First-principles data

Task: estimate the binary-encounter-Bethe (BEB) theory on G0W0 levels//ωB97X-D3(BJ) result for gaseous HfMeF3 (name: trifluoro(methyl)hafnium) (remark: not checked against measurements).
Answer: 100 eV total electron ionisation (EI) cross-section 10.3 Å², 200 eV total electron ionisation (EI) cross-section 9.01 Å², 500 eV total electron ionisation (EI) cross-section 5.72 Å² and 1000 eV total electron ionisation (EI) cross-section 3.59 Å²

Task: estimate the binary-encounter-Bethe (BEB) theory on G0W0 levels//ωB97X-D3(BJ) result for gaseous GaCl2(OiPr) (name: dichloro(isopropoxo)gallium) (remark: not checked against measurements).
Answer: 100 eV total electron ionisation (EI) cross-section 18.8 Å², 200 eV total electron ionisation (EI) cross-section 15.2 Å², 500 eV total electron ionisation (EI) cross-section 9.22 Å² and 1000 eV total electron ionisation (EI) cross-section 5.70 Å²

Task: estimate the binary-encounter-Bethe (BEB) theory on G0W0 levels//ωB97X-D3(BJ) result for gaseous CrO2Me2 (name: dimethyldioxochromium) (remark: not checked against measurements).
Answer: 100 eV total electron ionisation (EI) cross-section 12.7 Å², 200 eV total electron ionisation (EI) cross-section 10.7 Å², 500 eV total electron ionisation (EI) cross-section 6.61 Å² and 1000 eV total electron ionisation (EI) cross-section 4.09 Å²

Task: estimate the binary-encounter-Bethe (BEB) theory on G0W0 levels//ωB97X-D3(BJ) result for gaseous PbCl2 (name: lead dichloride) (remark: not checked against measurements; too low, as an outer core shell is left out).
Answer: 100 eV total electron ionisation (EI) cross-section 10.7 Å², 200 eV total electron ionisation (EI) cross-section 7.96 Å², 500 eV total electron ionisation (EI) cross-section 4.42 Å² and 1000 eV total electron ionisation (EI) cross-section 2.62 Å²